DFT results

Cl-terminated Si(100)-(2×1), one Cl per dimer atom, etch step Cl2(g) → Cl (near the surface, with no covalent bond to it) + Cl (on a further Si), with none of the surface's bonds parted (the first reaction of Cl2 near the Si-Ge back bond of (*Ge)SiCl3; once the site has reacted with 2 Cl2; Ge in place of three of the site's Si neighbours), 1.18 nm² slab cell by r2SCAN+rVV10 (remark: this method missed its lab check on barriers; a higher saddle may lie on the way; another bond may react more easily; includes the strain of a crowded layer; the product is barely a minimum) => reverse barrier 0.02 eV
rutile (TiO2), Fe on the Ti site, charge +2, spin 2, about Cs symmetry, nucleus: O with 1 Fe at 1.90 Å and 2 Ti at 2.21 to 2.23 Å, 1.9 Å from the atom with the most spin by PBEsol on HSE06 geometries => isotropic part of the ¹⁷O hyperfine tensor -5.47 MHz, anisotropic ¹⁷O hyperfine coupling constant b (A∥ = a + 2b) -17.8 MHz, ¹⁷O nuclear quadrupole coupling e²Qq/h -3.18 MHz, spin density integrated over the atom's Voronoi cell 0.479 electrons
tetragonal P42/nmc ZrO2 with Ca and Ta substituting 3.12% and 6.25% of the cations, respectively, relaxed lattice parameters and positions (zero stress), one Zr29Ta2CaO64 SQS, no configurational averaging by r2SCAN+rVV10 => mean Ta charge state from Bader partitioning, positive for electron loss 3.00 e, mean Zr charge state from Bader partitioning, positive for electron loss 2.70 e, mean Ca charge state from Bader partitioning, positive for electron loss 1.59 e, mean O charge state from Bader partitioning, positive for electron loss -1.34 e
amorphous phase of In-Ga-Zn-O with 2:1:1 cation stoichiometry, In atom (neighbours O at 1.97, 2.04, 2.07 and 2.23 Å; nearest metal In at 3.16 Å; 2.47 Å from the defect) at an O vacancy (charge +2; the missing O was bonded to 2 In and 1 Zn; nearest metals In at 2.5 Å, In at 2.5 Å, Zn at 2.6 Å, Ga at 2.7 Å and Ga at 3.4 Å) by r2SCAN (remark: such values missed their lab check, which had only other elements; a learned potential made the glass) => ¹¹⁵In nuclear quadrupole coupling constant (C_Q) 467 MHz, asymmetry parameter of the nuclear quadrupole interaction 0.87
gas-phase dissociative ionization e⁻ + CoCp(NH3) → Co(NH3)⁺ + Cp + 2 e⁻ by PBE0-D3(BJ)//ωB97X-D3(BJ) (remark: not checked against measurements; an electronic state is unsure) => thermochemical threshold Eth(0 K) 9.35 eV
amorphous-phase HfO2, one H2 molecule, one amorphous cell, at the diffusion path's bottleneck, nearest atom 1.46 Å from its center in the gas-free matrix, minimum penetrant–matrix distance H–O 1.70 Å by transition-state theory on r2SCAN+rVV10 (remark: not checked against measurements; a learned potential made the glass; bonds of the glass change; for the intact gas, which may also react with the glass; the gas reacts beyond the saddle; a lower path may be missing; uncertain by an order of magnitude or more; a real film may be far more permeable) => log10 P at 25 °C for that cell (dilute-gas permeability P in mol/(m·s·Pa)) -58.8, log10 P at 200 °C for that cell (dilute-gas permeability P in mol/(m·s·Pa)) -42.0, log10 P at 400 °C for that cell (dilute-gas permeability P in mol/(m·s·Pa)) -33.5
Be-doped GaN (P63mc, 2.78% of Ga sites substituted, 1.2×10²¹ cm⁻³), neutral dopants in a periodic supercell, undoped r2SCAN lattice parameters, without SOC by HSE06 on r2SCAN geometries (remark: this method missed its lab check) => calculated ΔEg (undoped host, same hole density, jellium background) -0.039 eV, shift of the absorption edge to higher energy in the dopant-free host with the same number of holes in jellium 0.274 eV, conductivity effective mass of the undoped host with an equal hole concentration in jellium 1.27 m_0, unscreened plasmon energy of the undoped host at matched hole density in a homogeneous neutralizing background 1.15 eV
γ-CuBr by rev-vdW-DF2 (remark: not checked against measurements) => ΔGf(200 °C) from Cu(s) and Br2(g, 1 bar), harmonic approximation -0.232 eV/atom, ΔGf(300 °C) from Cu(s) and Br2(g, 1 bar), harmonic approximation -0.202 eV/atom, ΔGf(400 °C) from Cu(s) and Br2(g, 1 bar), harmonic approximation -0.173 eV/atom